r2SCAN meta-GGA predicts that monoclinic Ca3PF3 [#11] has an average distance from the P site to its 6 nearest neighbors of 2.866 angstrom. r2SCAN meta-GGA gives In3GaP2Sb2 [C2/m] an average distance from the P site to its 6 nearest neighbors of 2.744 angstrom. DFT (PBEsol) predicts that monoclinic PTeS [#12] has an average distance from the P site to its 6 nearest neighbors of 2.649 angstrom. r2SCAN meta-GGA gives monoclinic Zr6ScGa2P3 [#12] an average distance from the P site to its 6 nearest neighbors of 2.562 angstrom.